Calculated properties

According to r²SCAN+rVV10, HBr adsorbed on fluorinated hexagonal La2O3(0001), with 15.0 F per nm² (coverage 0.83 per nm², reacted: split into Br (on La) and H (on F), 1 Br-H bond opened) (remark: not checked against measurements; one of several forms of this termination; the surface is metastable, as it has a lower form; other products may be lower) has an energy change on reactive adsorption of the gas-phase molecule (negative if exothermic) of -0.62 eV.
According to HSE06-D3//r²SCAN+rVV10, NH2 adsorbed on β-Si3N4(0001) with 6.0 Si-H and 6.0 NH per nm² (coverage 0.67 per nm², reacted: its N on 1 Si, H came loose from the slab, and in the surface 1 Si-H bond opened) (remark: not checked against measurements; other products may be lower) has an energy change on reactive adsorption of the gas-phase molecule (negative if exothermic) of -0.91 eV.
At the HSE06-D3//r²SCAN+rVV10 level, WF$_6$ on GaN(10$\bar{1}$0) with full OH coverage of the top Ga atoms and full H coverage of the top N atoms (one per atom) (coverage 1.01 per nm², reacted: WOF6 (with O from the surface, on Ga)) (remark: not checked against measurements; other products may be lower) shows an energy change on reactive adsorption of the gas-phase molecule (negative if exothermic) of -1.41 eV.
According to r²SCAN+rVV10, GaEt3 adsorbed on bare θ-TaN(0001), ending in Ta (coverage 1.12 per nm², reacted: split into GaC4H10 (on Ta), C2H4 (on Ta) and H (on Ta), 1 Ga-C and 1 C-H bonds opened) (remark: this method missed its lab check; the surface is metastable, as it has a lower form; other products may be lower) has an energy change on reactive adsorption of the gas-phase molecule (negative if exothermic) of -5.86 eV.
At the r²SCAN+rVV10 level, W(NtBu)2(NMe2)2 adsorbed on bare rutile TiO2(110) (coverage 0.65 per nm², reacted: split into WC10H24N3 (on O and Ti) and C2H6N (on Ti), 1 W-N bond opened) (remark: not checked against measurements; depends on the slab's thickness; other products may be lower) shows an energy change on reactive adsorption of the gas-phase molecule (negative if exothermic) of -2.78 eV.
According to r²SCAN+rVV10, BCl3 adsorbed on bare amorphous HfO2 (coverage 0.84 per nm², reacted: split into BCl2 (on Hf and O) and Cl (on Hf), 1 B-Cl bond opened) (remark: not checked against measurements; one small patch, and a learned potential made the glass; other products may be lower) has an energy change on reactive adsorption of the gas-phase molecule (negative if exothermic) of -3.41 eV.
According to RPBE-D3//r²SCAN+rVV10, CF$_2$ on GaAs(110) with full OH coverage of the top Ga atoms and full H coverage of the top As atoms (one per atom) (coverage 0.74 per nm², reacted: CHOF2 (with OH from the surface, on Ga)) (remark: not checked against measurements; the surface is metastable, as it has a lower form; other products may be lower) has an energy change on reactive adsorption of the gas-phase molecule (negative if exothermic) of -2.04 eV.
At the rev-vdW-DF2//r²SCAN+rVV10 level, hexafluorobutadiene adsorbed on fluorinated bixbyite Y2O3(111), with 3.1 bridging F per nm² (coverage 0.52 per nm², reacted: split into C4F4 (on O and Y) and 2 × F (on Y), 2 C-F bonds opened) (remark: not checked against measurements; other products may be lower) shows an energy change on reactive adsorption of the gas-phase molecule (negative if exothermic) of -3.18 eV.
According to RPBE-D3//r²SCAN+rVV10, hexafluoroacetylacetone (enol) adsorbed on fluorinated bixbyite In2O3(111), with 3.4 bridging F per nm² (coverage 0.56 per nm², reacted: split into C5HO2F6 (on In) and H (on O), 1 O-H bond opened) (remark: not checked against measurements; other products may be lower) has an energy change on reactive adsorption of the gas-phase molecule (negative if exothermic) of -1.03 eV.
At the vdW-DF2 level, OH on the unpassivated, W-terminated (0001) surface of WC (coverage 1.14 per nm², reacted: split into O (on W) and H (on W), 1 O-H bond opened) (remark: the same calculation in r2SCAN+rVV10 missed its lab check; other products may be lower) shows an energy change on reactive adsorption of the gas-phase molecule (negative if exothermic) of -5.30 eV.
At the ωB97M-V//r²SCAN+rVV10 level, EtSH adsorbed on bare Si(111), with adatoms and rest atoms (2×2) (coverage 0.65 per nm², reacted: split into C2H5S (on Si) and H (on Si), 1 S-H bond opened) (remark: the same calculation in r2SCAN+rVV10 missed its lab check; other products may be lower) shows an energy change on reactive adsorption of the gas-phase molecule (negative if exothermic) of -2.69 eV.
At the RPBE-D3//r²SCAN+rVV10 level, NH$_2$ on the α-cristobalite SiO$_2$(101) facet with 4.9 Cl atoms per nm² (coverage 0.61 per nm², reacted: its N on 1 Si, Cl came loose from the slab, and in the surface 1 Si-Cl bond opened) (remark: not checked against measurements; other products may be lower) shows an energy change on reactive adsorption of the gas-phase molecule (negative if exothermic) of -0.76 eV.
At the HSE06-D3//r²SCAN+rVV10 level, MoO$_2$Cl$_2$ on the SrO-terminated, hydroxylated tetragonal SrTiO$_3$(001) surface (3.3 nm⁻² OH bridging two Sr atoms, 3.3 nm⁻² lattice OH) (coverage 0.83 per nm², reacted: split into MoO2Cl (on O and Sr) and Cl (on Sr), 1 Mo-Cl bond opened) (remark: not checked against measurements; the real surface's reconstruction is left out; the surface is metastable, as it has a lower form; other products may be lower) shows an energy change on reactive adsorption of the gas-phase molecule (negative if exothermic) of -3.55 eV.
According to vdW-DF2, GaMe3 adsorbed on bare TiC(100) (coverage 0.82 per nm², reacted: split into GaC2H6 (on C) and CH3 (on C and Ti), 1 Ga-C bond opened) (remark: the same calculation in r2SCAN+rVV10 missed its lab check; other products may be lower) has an energy change on reactive adsorption of the gas-phase molecule (negative if exothermic) of -0.84 eV.
According to RPBE-D3//r²SCAN+rVV10, HBr on hydroxyl-covered α-Al$_2$O$_3$ (0001) with μ1-OH and bridging OH densities of 5.1 and 5.1 nm⁻², respectively (coverage 0.73 per nm², reacted: split into Br (on Al) and H (on O), 1 Br-H bond opened) (remark: not checked against measurements; other products may be lower) has an energy change on reactive adsorption of the gas-phase molecule (negative if exothermic) of -1.07 eV.
According to rev-vdW-DF2//r²SCAN+rVV10, SiHCl$_3$ over fluorinated rutile SnO$_2$(110) bearing F at 4.7 nm⁻² in terminal and 4.7 nm⁻² in bridging sites (coverage 0.78 per nm², reacted: split into SiF2Cl2 (with F2 from the surface, unbound) and HCl (unbound), 1 Si-H and 1 Si-Cl bonds opened and 1 Cl-H bond formed) (remark: not checked against measurements; electrons probably enter the slab's conduction band, so it's sensitive to the cell and method; depends on the slab's thickness; other products may be lower) has an energy change on reactive adsorption of the gas-phase molecule (negative if exothermic) of -1.85 eV.